DFT results

In the lab, LaAlO3 (perovskite) shows a band gap of 5.6 eV (d-state bandgap). HSE06 predicts that the lanthanum aluminum oxide LaAlO₃ (space group I4/mcm, #140) has a computed electronic band gap of 4.94 eV.
HSE06 predicts that the cerium manganese gallium oxide CeMn₂GaO₆ (space group R3, #146) has a computed electronic band gap of 0.98 eV.